First-principles data

## PtNiCu6 (C2/m), (010) surface, 3.6 Å film
SOGGA results
remark: doubtful: it includes the strain energy of another functional's geometry
surface energy: 2.1 J/m²

## HfZrS6 (Pm)
rev-vdW-DF2 results
volume: 20 Å³ per atom

## VFe2Pt2 (110) (C2/m), film thickness 9.5 Å
DFT-PBEsol results
remark: doubtful
density of states within about 0.2 eV of the Fermi level: 1.031 states/eV per atom
spin polarisation near the Fermi level: -39.26 %
largest spin moment on one atom: 2.849 μB

## NbNi2Al5 (C2/m), Co substituting for Ni, 1 in 8
DFT (r2SCAN) results
density of states within about 0.4 eV of the Fermi level: 0.297 states/eV per atom

## Mg2Cd3Te5 (100) (I-4m2), film thickness 9.2 Å
DFT-PBEsol results
surface energy: 0.3 J/m²

## LaZnPS (11-20) (R-3m), film thickness 6.5 Å
HISS results
ionization energy: 4.8 eV

## LiCaAlN2 (P21/c), point defect In_Ca, 1 out of 8
optPBE-vdW results
net spin moment of the cell: 0.924 μB
largest spin moment on one atom: 0.240 μB

## CsCl-type CoSi (Pm-3m), V substituting for Co, 1 in 16
DFT (r2SCAN) results
substitution energy: 0.0 eV